Crystal & Case & Functional & Remark & Result \\
\hline
glassy SiO$_2$ of low density & reaction Si-O + HCl → Si-Cl + H-O of one molecule with one Si-O bond, at one 1.62 Å bond picked for a low transition state, with the attacked Si bonded to 4 O, and the leaving O to 2 Si at an angle of 123° to the bond, in the product & r2SCAN+rVV10 & the glass is a bond-switching model; the attacked bond doesn't fully break & Bader charge of the attacked Si 3.21 e; Bader charge of the leaving O -1.52 e; Bader charge of the molecule's Cl -0.74 e; Bader charge of the transferred H 0.68 e \\
a-SiC:H with 42 at.% H (modeled as Si$_{40}$C$_{44}$H$_{60}$) & reaction Si-C + H2S → Si-SH + H-C of one molecule with one Si-C bond, at one 1.9 Å bond picked for a low transition state, with the attacked Si bonded to 4 C, and the leaving C to 4 Si at angles of 86°, 121° and 122° to the bond, in the product & r2SCAN+rVV10 & the glass is a bond-switching model & Bader charge of the attacked Si 2.68 e; Bader charge of the leaving C -2.05 e; Bader charge of the molecule's S -0.55 e; Bader charge of the transferred H -0.10 e \\
amorphous silicon oxycarbide with 9% C and no H (modelled as Si42C10O64) & reaction Si-O + H2S → Si-SH + H-O of one molecule with one Si-O bond, at one 1.66 Å bond picked as typical, with the attacked Si bonded to 3 O and 1 C, and the leaving O to 2 Si at an angle of 129° to the bond, with the molecule beside it, before it reacts & r2SCAN+rVV10 & the glass is a bond-switching model & Bader charge of the attacked Si 3.14 e; Bader charge of the leaving O -1.64 e; Bader charge of the molecule's S 0.07 e; Bader charge of the transferred H -0.02 e \\